{"formula": "pyrochlore cadmium pyrotantalate", "case": "(001) in-plane biaxial strain of +3%", "xc": "PBEsol", "computed direct band gap [eV]": 2.028}
{"formula": "L12 NbRu3", "sg": "Pm-3m", "case": "-1.6% biaxial strain in the (001) plane", "xc": "PBE+D3(BJ)", "remark": "without LO-TO splitting", "highest-frequency Γ mode without LO–TO splitting [cm^-1]": 225}